Simulation summary

compound  space group  theory  incompressibility [GPa]
Sc6GeS4  C2/m  DFT-r2SCAN  87
CaGeI4  C2/m  r²SCAN+rVV10  16
NbTi$_2$Si$_2$  No. 127  r²SCAN+rVV10  170
Ba2NbN3  C2/c  r²SCAN+rVV10  71
HoSbTe$_3$  No. 160  r²SCAN+rVV10  32
CuVP$_2$O$_8$  No. 11  r²SCAN+U  55
GaBa$_2$N  No. 62  DFT-r2SCAN  33
Cu$_2$GeTeS$_2$  No. 9  DFT-r2SCAN  69